## InAl2PAs2 [P3m1], under uniaxial strain of -2.25% in the [1-100] direction
HSE06@PBE results
calculated direct band gap: 1.587 eV